Calculated properties

α-PbO2-type TiO2 supercell (12 formula units) containing 1 Pb on the Ti sublattice and 1 oxygen vacancy, most stable of the configurations tested, unstressed, P1 space group by r2SCAN+rVV10 (remark: not checked against measurements; the α-PbO2-type cell is partly reconstructed; the α-PbO2-type cell's phonons weren't tested) => ⟨Ti–X⟩ bond length 1.932 Å, effective CN of Ti atoms 5.3, ⟨Pb–X⟩ bond length 2.346 Å, effective CN of Pb atoms 4.9
anatase-type TiO2, C2/m film in (101) orientation, strained +1% along both in-plane directions by r2SCAN+rVV10 (remark: not checked against measurements) => ⟨Ti–X⟩ bond length 1.950 Å, shortest nearest-neighbour bond length at Ti sites 1.922 Å, effective CN of Ti atoms 6, maximum Ti displacement from the ideal position 0.02 Å, maximum O displacement from the ideal position 0.02 Å
anatase TiO2:Bi,F (1 Bi replacing Ti, 1 F replacing O, 8-formula-unit cell), lowest-energy configuration found, relaxed to zero stress, space group Cm by r2SCAN+rVV10 (remark: not checked against measurements) => ⟨Ti–X⟩ bond length 1.938 Å, effective CN of Ti atoms 5.8, ⟨Bi–X⟩ bond length 2.295 Å, effective CN of Bi atoms 5.6
anatase TiO2:V,N (2 V replacing Ti, 2 N replacing O, 8-formula-unit cell), most stable of the configurations tested, unstressed, P21 space group by r2SCAN+rVV10 (remark: not checked against measurements) => ⟨Ti–X⟩ bond length 1.944 Å, shortest nearest-neighbour bond length at Ti sites 1.878 Å, effective CN of Ti atoms 5.8, maximum Ti displacement from the ideal position 0.12 Å, ⟨V–X⟩ bond length 1.814 Å, shortest nearest-neighbour bond length at V sites 1.657 Å
rutile-structured TiO2 with 1 lutetium substituted for titanium and 1 interstitially incorporated hydrogen per 8 formula units, most stable of the configurations tested, unstressed, P1 space group by r2SCAN+rVV10 (remark: not checked against measurements) => ⟨Ti–X⟩ bond length 1.942 Å, shortest nearest-neighbour bond length at Ti sites 1.838 Å, effective CN of Ti atoms 5.5, maximum Ti displacement from the ideal position 0.23 Å, ⟨Lu–X⟩ bond length 2.152 Å, shortest nearest-neighbour bond length at Lu sites 2.126 Å
N/F co-substituted rutile TiO2 (1 N and 1 F per 16 f.u., each replacing one O), lowest arrangement found, stress-free, space group Fmm2 by r2SCAN+rVV10 (remark: not checked against measurements) => ⟨Ti–X⟩ bond length 1.952 Å, shortest nearest-neighbour bond length at Ti sites 1.803 Å, effective CN of Ti atoms 5.9, maximum Ti displacement from the ideal position 0.17 Å, maximum O displacement from the ideal position 0.05 Å, maximum N displacement from the ideal position 0.02 Å
rutile-type TiO2 with 1 Zr substituted for Ti per 8 formula units, (110) film coherently strained to SnO2, space group Cm by r2SCAN+rVV10 (remark: not checked against measurements; functionals give different space groups; for one orientation of the dopants) => ⟨Ti–X⟩ bond length 1.937 Å, shortest nearest-neighbour bond length at Ti sites 1.754 Å, effective CN of Ti atoms 4.9, maximum Ti displacement from the ideal position 0.38 Å, ⟨Zr–X⟩ bond length 2.115 Å, shortest nearest-neighbour bond length at Zr sites 2.094 Å
rutile polymorph of TiO2, coherent (111) epilayer on RuO2 substrate, SG C2/m by r2SCAN+rVV10 (remark: not checked against measurements) => ⟨Ti–X⟩ bond length 1.942 Å, shortest nearest-neighbour bond length at Ti sites 1.857 Å, effective CN of Ti atoms 5.9, maximum Ti displacement from the ideal position 0.14 Å, maximum O displacement from the ideal position 0.02 Å
rutile-phase TiO2 containing 2 Ga in place of Ti and 2 Cl in place of O per 8 formula units, lowest-energy configuration found, relaxed to zero stress, space group Cm by r2SCAN+rVV10 (remark: not checked against measurements) => ⟨Ti–X⟩ bond length 1.918 Å, shortest nearest-neighbour bond length at Ti sites 1.756 Å, effective CN of Ti atoms 4.8, maximum Ti displacement from the ideal position 0.54 Å, ⟨Ga–X⟩ bond length 1.971 Å, shortest nearest-neighbour bond length at Ga sites 1.879 Å
TiO2:Be (anatase, 1 Be_Ti and 1 Be_int in 8 formula units), most stable of the configurations tested, unstressed, P1 space group by r2SCAN+rVV10 (remark: not checked against measurements) => ⟨Ti–X⟩ bond length 1.943 Å, effective CN of Ti atoms 5.8, ⟨Be–X⟩ bond length 1.552 Å, effective CN of Be atoms 3
rutile-type TiO2 with 1 Ge substituted for Ti per 8 formula units, C2/m film in (110) orientation, strained -2% along both in-plane directions by r2SCAN+rVV10 (remark: not checked against measurements; for one orientation of the dopants) => ⟨Ti–X⟩ bond length 1.923 Å, shortest nearest-neighbour bond length at Ti sites 1.845 Å, effective CN of Ti atoms 5.7, maximum Ti displacement from the ideal position 0.19 Å, ⟨Ge–X⟩ bond length 1.884 Å, shortest nearest-neighbour bond length at Ge sites 1.880 Å
TiO2 (brookite, 8 f.u.) with Nd-for-Ti substitution (×2) and O vacancy (×1), lowest in energy of the arrangements tried, relaxed to σ_ij = 0, P-1 space group by r2SCAN+rVV10 (remark: not checked against measurements; the brookite cell is probably only metastable; the brookite cell is partly reconstructed; the brookite cell's phonons weren't tested) => ⟨Ti–X⟩ bond length 1.883 Å, effective CN of Ti atoms 4.6, ⟨Nd–X⟩ bond length 2.375 Å, effective CN of Nd atoms 6.8
lanthanum- and tungsten-doped TiO2 anatase (2 La and 1 W in place of titanium in 8 formula units), most stable of the configurations tested, unstressed, P1 space group by r2SCAN+rVV10 (remark: not checked against measurements; the anatase cell is probably only metastable; the anatase cell is partly reconstructed) => ⟨Ti–X⟩ bond length 1.923 Å, effective CN of Ti atoms 5.2, ⟨La–X⟩ bond length 2.426 Å, effective CN of La atoms 6.5, ⟨W–X⟩ bond length 1.848 Å, effective CN of W atoms 4.9
TiO2 (anatase, 8 f.u.) with Ti partially replaced by 1 La and 1 V, lowest-energy configuration found, relaxed to zero stress, space group Cm by r2SCAN+rVV10 (remark: not checked against measurements) => ⟨Ti–X⟩ bond length 1.933 Å, effective CN of Ti atoms 5.6, ⟨La–X⟩ bond length 2.362 Å, effective CN of La atoms 5.8, ⟨V–X⟩ bond length 1.776 Å, effective CN of V atoms 4.5
rutile TiO2 with 1 Hf for Ti in 8 formula units, (101) film clamped to the lattice of SnO2, space group P1 by r2SCAN+rVV10 (remark: not checked against measurements; for one orientation of the dopants) => ⟨Ti–X⟩ bond length 1.951 Å, shortest nearest-neighbour bond length at Ti sites 1.852 Å, effective CN of Ti atoms 5.4, maximum Ti displacement from the ideal position 0.23 Å, ⟨Hf–X⟩ bond length 2.080 Å, shortest nearest-neighbour bond length at Hf sites 2.050 Å
rutile polymorph of TiO2, (110) film strained 50% of the way to the lattice of SnO2, space group Ima2 by r2SCAN+rVV10 (remark: not checked against measurements) => ⟨Ti–X⟩ bond length 1.957 Å, shortest nearest-neighbour bond length at Ti sites 1.807 Å, effective CN of Ti atoms 5.5, maximum Ti displacement from the ideal position 0.21 Å, maximum O displacement from the ideal position 0.05 Å